Computed values

At the r2SCAN level, Co2NbPb (Fm-3m) (in the unit cell of NbCo2Sn) shows a density of electronic states g(E) within roughly 0.2 eV on either side of the Fermi level of 0.444 states/eV per atom, a mean magnitude of the group velocity on the Fermi surface of 2.869 10⁵ m/s, a spin polarisation of the electronic states near the Fermi level of 89.65 % and a max. atomic spin moment ms of 1.411 μ_B.

According to LDA, CoPtGeSi (Pmc21) has a density of electronic states g(E) within roughly 0.2 eV on either side of the Fermi level of 0.235 states/eV per atom.

At the r2SCAN level, PtTi5 (C2/m) (in the unit cell of V5Pt) shows a density of electronic states g(E) within roughly 0.2 eV on either side of the Fermi level of 1.393 states/eV per atom, a Voigt–Reuss–Hill shear modulus of 36.55 GPa, a Hill-averaged Young's modulus of 104.7 GPa, a Hill-averaged Poisson ratio of 0.433, a speed of sound (longitudinal, polycrystalline) of 5.867 km/s and a polycrystalline transverse sound velocity of 2.021 km/s.

At the PBEsol level, Ta2WMo6 (C2/m) (+2% uniaxial strain along [001]) shows a density of electronic states g(E) within roughly 0.2 eV on either side of the Fermi level of 0.495 states/eV per atom, an E(ε) − E(0) of 6.062 meV per atom and a σ (uniaxial, tension positive) of 6.063 GPa.

According to GAM, Sc2AsSb (R-3m) has a density of electronic states g(E) within roughly 0.2 eV on either side of the Fermi level of 0.251 states/eV per atom and a mean magnitude of the group velocity on the Fermi surface of 6.195 10⁵ m/s.

At the HSE06 level, MoPd4 (R-3m) shows a density of electronic states g(E) within roughly 0.2 eV on either side of the Fermi level of 0.770 states/eV per atom, a Voigt–Reuss–Hill shear modulus of 45.46 GPa, a Hill-averaged Young's modulus of 126.8 GPa, an elastic tensor component C11 of 280.7 GPa, an elastic tensor component C12 of 217.9 GPa and an elastic tensor component C13 of 115.3 GPa.

According to PBEsol+SOC, Ti2NbVSi4 (Pmmm) (-4.5% biaxial strain in the (010) plane) has a density of electronic states g(E) within roughly 0.2 eV on either side of the Fermi level of 0.452 states/eV per atom.

At the HSE06 level, Sb2CuTe4 (P3m1) (on the lattice of Sb2AgTe4) shows a density of electronic states g(E) within roughly 0.2 eV on either side of the Fermi level of 0.361 states/eV per atom.